DFT results

compound; space group; system; theory; result
trigonal MgZn₇S₆O₂; No. 156; -; SevenNet-l3i5 (machine-learned potential); elastic Debye temperature 336.1 K
ScInAl2N4; R-3m; at 7.5 GPa; r2SCAN meta-GGA; "lattice constant a 3.026 Å; lattice constant c 29.78 Å; density 5.690 g/cm³; mean distance to the nearest neighbour 2.105 Å; shortest distance from Al to its first shell of neighbours 2.061 Å; longest distance from Al to its first shell of neighbours 2.070 Å"
rhombohedral Cr₃N₂; No. 166; -; HSE06 hybrid DFT; net magnetic moment 1.74 μB/atom
orthorhombic Hf₂Mo₂C₃N; No. 47; -; MS-PBEl; formation energy -0.51 eV/atom